Simulation summary

Formula, Symmetry, Case, Method, Result
TaN (tantalum(III) nitride), P6̄2m, "(101̄0) surface plane, 6.0 Å film", PBE, density of electronic states g(E) within roughly 0.2 eV on either side of the Fermi level 0.557 states/eV per atom
SbNbTe₄, P2/m, "molybdenum at the niobium position, 1 in 4", PBE, density of electronic states g(E) within roughly 0.4 eV on either side of the Fermi level 0.518 states/eV per atom
Mg₂InAl₃O₈, Cm, "neutral oxygen-site vacancy (site 7 of 8), 56-atom cell, from the pure elements", SevenNet-l3i5 (machine-learned potential), energy of formation 6.94 eV
(112̄0)-oriented InAlSb₂ surface, R3m, 4.5 Å film, PBE, E_surf 0.35 J/m²